DFT results

According to HISS, an atomically thin sheet of monoclinic ZrSn₂S₂Se₄ (space group C2/m) (number of layers: 2) has an electron affinity of 5.49 eV.
At the DFT-r2SCAN level, the (100) surface plane of tetragonal Zr₄TiIn₃ (space group I4/mmm) (film 8.7 angstroms in thickness) shows a work function of 3.83 eV.
According to MACE-MPA-0 (machine-learned potential), monoclinic Sc₃In₂AlN₆ (space group P2/m) has a shear modulus (Hill average) of 121.1 GPa, a Young's modulus (Hill average) of 300.4 GPa and a Poisson's ratio (Hill average) of 0.240.
According to DFT (LDA), Y substituting for Ca in CaB2C2 (space group I4/mcm) (1 in 8) (remark: doubtful: it includes the strain energy of another functional's geometry) has a substitution energy of -0.82 eV.
At the DFT-r2SCAN level, a neutral Zr vacancy (site 4 of 4) in HfZr5N3 (space group Cmmm) (36-atom cell) shows a density of states within about 0.4 eV of the Fermi level of 0.537 states/eV per atom.
At the DFT-HSE06 level, a neutral Pt monovacancy (V_{Pt}) (next to 2 Cr, 8 Pt and 2 Sb) in tetragonal CrPt₆Sb (space group P4/mmm) (relative to the pure elements, supercell of 32 atoms) (remark: doubtful: it includes the strain energy of another functional's geometry) shows a defect formation energy of 0.95 eV.
According to DFT-PBEsol, a Cu substitutional on Ru (Cu_{Ru}) in tetragonal CaRu₂BGe₂ (space group P4/mmm) (1-in-8 replacement) has a density of states within about 0.4 eV of the Fermi level of 0.368 states/eV per atom.
According to DFT-HSE06, monoclinic PbSnSTe (space group P2₁/m) has a calculated band gap of 0.83 eV.
According to DFT-r2SCAN, the (0001) surface of W3Mo2 (space group R-3m) (4.5 Å film) has a work function of 3.95 eV.
At the WC level, tetragonal BaAu₂GaSi (space group P4/nmm) shows a density of states within about 0.2 eV of the Fermi level of 0.451 states/eV per atom.
According to DFT (LDA), the (100) surface plane of orthorhombic HgZn₄S₃Se₂ (space group Imm2) (film 5.9 angstroms in thickness) has an electron affinity of 4.08 eV.
According to SevenNet-l3i5 (machine-learned potential), a C substitutional on N (C_{N}) (5-fold site) in orthorhombic Ca₃MnN₃ (space group Cmcm) (1-in-12 replacement) has a substitution energy of 2.04 eV.